DFT results

Task: estimate the DD-PBE0 on HSE06 geometries result for a substitutional C impurity paired with the Co interstitial in diamond cubic elemental silicon (charge 0, spin 1/2, about C2v symmetry, nucleus: Si with 4 Si at 2.35 to 2.40 Å and 1 Co at 2.50 Å, 2.5 Å from the atom with the most spin) (remark: the isotropic part lacks core polarization).
Answer: isotropic ²⁹Si hyperfine coupling a -1.65 MHz and axial ²⁹Si hyperfine coupling b (A∥ = a + 2b) 1.08 MHz